First-principles data

Task: estimate the DFT (LDA) result for Cd<sub>7</sub>S<sub>5</sub>Se<sub>2</sub> in I-4m2 (sheared by +1.12% between the [001] and [110] axes).
Answer: reciprocal of the direction-averaged inverse hole effective mass 0.200 mₑ

Task: estimate the DFT-PBE result for InNO<sub>4</sub> in P3<sub>2</sub>21 (ε_[11-20] = -2%, uniaxial) (remark: doubtful).
Answer: reciprocal of the direction-averaged inverse hole effective mass 7.090 mₑ

Q: What does DFT-PBE give for olivine-type lithium manganese arsenate (remark: not the ground state)?
A: The reciprocal of the direction-averaged inverse hole effective mass is 2.191 mₑ and the max. atomic spin moment m<sub>s</sub> is 4.137 μB.

Task: estimate the rev-vdW-DF2 result for ScGe2SbSe5 in P3m1 (remark: doubtful).
Answer: reciprocal of the direction-averaged inverse hole effective mass 0.806 mₑ

Task: estimate the DFT (r2SCAN) result for ordered Ga<sub>0.2</sub>Al<sub>0.8</sub>As in Cm (-3% strain along [001], no Poisson relaxation).
Answer: reciprocal of the direction-averaged inverse hole effective mass 0.259 mₑ, strain-induced change in total energy 10.28 meV per atom and uniaxial tensile stress (negative in compression) -4.840 GPa

Task: estimate the DFT-PBE result for ordered Mg<sub>0.8</sub>Zn<sub>0.2</sub>O in I4/m (remark: doubtful).
Answer: reciprocal of the direction-averaged inverse hole effective mass 2.581 mₑ

Q: What does DFT-PBE give for ordered PbZr<sub>0.5</sub>Ti<sub>0.5</sub>O<sub>3</sub> in P4mm (ε_[100] = -1%, uniaxial) (remark: doubtful)?
A: The reciprocal of the direction-averaged inverse hole effective mass is 0.573 mₑ.

Q: What does DFT (r2SCAN) give for Na<sub>5</sub>LiS<sub>6</sub> in Amm2 (biaxially strained by -1.5% in the (001) plane)?
A: The reciprocal of the direction-averaged inverse hole effective mass is 0.928 mₑ, the strain-induced change in total energy is 1.963 meV per atom and the average in-plane stress (tensile positive) is -1.003 GPa.

Task: estimate the PBE+SOC result for HfSiC<sub>2</sub> in P3m1.
Answer: reciprocal of the direction-averaged inverse hole effective mass 0.835 mₑ

Q: What does GFN1-xTB (tight binding) give for rutile TiO2 in P42/mnm (-3% biaxial strain in the (001) plane)?
A: The reciprocal of the direction-averaged inverse hole effective mass is 0.788 mₑ, the strain-induced change in total energy is 14.15 meV per atom and the average in-plane stress (tensile positive) is -8.691 GPa.
Experimentally, unstrained TiO2 (anatase, I41/amd) has a hole mass of 0.8 m_e.

Task: estimate the DFT-PBEsol result for Pb<sub>3</sub>ZnS<sub>2</sub>Se<sub>2</sub> in P3m1.
Answer: reciprocal of the direction-averaged inverse hole effective mass 0.563 mₑ

Q: What does DFT-PBEsol give for In<sub>5</sub>GaP<sub>6</sub> in P-4m2?
A: The reciprocal of the direction-averaged inverse hole effective mass is 0.129 mₑ.

Task: estimate the GFN1-xTB (tight binding) result for ordered W<sub>0.5</sub>Mo<sub>0.5</sub>S<sub>1.5</sub>Se<sub>0.5</sub> in P3m1 (ε_[1-100] = +3%, uniaxial).
Answer: reciprocal of the direction-averaged inverse hole effective mass 0.753 mₑ, strain-induced change in total energy 7.551 meV per atom and uniaxial tensile stress (negative in compression) 4.419 GPa

Q: What does DFT (LDA) give for TiGeSi<sub>2</sub>N<sub>4</sub>O<sub>2</sub> in P1 (remark: doubtful)?
A: The reciprocal of the direction-averaged inverse hole effective mass is 2.645 mₑ.

Q: What does DFT-PBE give for AsPS4 in I-4?
A: The reciprocal of the direction-averaged inverse hole effective mass is 0.734 mₑ.

Task: estimate the LAK result for Cs<sub>2</sub>SnPbCl<sub>3</sub>Br<sub>3</sub> in Pm (at 3 gigapascals).
Answer: reciprocal of the direction-averaged inverse hole effective mass 0.207 mₑ

Task: estimate the PBE+U result for KLaZr<sub>2</sub>O<sub>6</sub> in Pmm2 (remark: doubtful).
Answer: reciprocal of the direction-averaged inverse hole effective mass 2.056 mₑ

Q: What does DFT-PBE give for LiCaP in P-62m?
A: The reciprocal of the direction-averaged inverse hole effective mass is 0.328 mₑ.

Q: What does DFT-PBE give for In<sub>3</sub>ScO<sub>6</sub> in R3 (constrained to the In<sub>3</sub>GaO<sub>6</sub> lattice) (remark: doubtful)?
A: The reciprocal of the direction-averaged inverse hole effective mass is 2.013 mₑ.

Q: What does DFT-PBEsol give for rubidium chloride in Pm-3m (biaxially strained by -0.5% in the (110) plane) (remark: doubtful)?
A: The reciprocal of the direction-averaged inverse hole effective mass is 1.374 mₑ.

Task: estimate the DFT-PBEsol result for BiInGa2O6 in R3 (+1.2% shear strain between [1-100] and [0001]).
Answer: reciprocal of the direction-averaged inverse hole effective mass 2.253 mₑ, strain-induced change in total energy 0.291 meV per atom and shear component of the stress tensor 0.646 GPa

Task: estimate the DFT (r2SCAN) result for ordered In<sub>0.5</sub>Ga<sub>0.25</sub>Sc<sub>0.25</sub>N in Pm (constrained to the In<sub>2</sub>GaAlN<sub>4</sub> lattice).
Answer: reciprocal of the direction-averaged inverse hole effective mass 0.488 mₑ

Q: What does LAK give for YbZnS<sub>2</sub> in R-3m (remark: 4f levels left out)?
A: The reciprocal of the direction-averaged inverse hole effective mass is 0.654 mₑ.

Q: What does r²SCAN+rVV10 give for GeHf3O8 in Immm?
A: The reciprocal of the direction-averaged inverse hole effective mass is 1.786 mₑ.